First-principles data

Crystal  Symmetry  System  Theory  Remark  Result
H₂* + Cl* → HCl* + H* on tetragonal MoSi₂ (112), Si-terminated surface  -  -  optB88-vdW//rev-vdW-DF2  not checked against measurements  ΔE of reaction with adsorbates at infinite separation 0.80 eV
WO3  P21/c  Ge on W's site  r²SCAN with HSE06 band edges  the host's gap is unsure; the carriers probably lie mostly on the host's atoms  E(3+/2+) - E_VBM 0.92 eV; E_CBM - E(3+/2+) 2.19 eV; E(2+/2−) - E_VBM 1.29 eV; E_CBM - E(2+/2−) 1.81 eV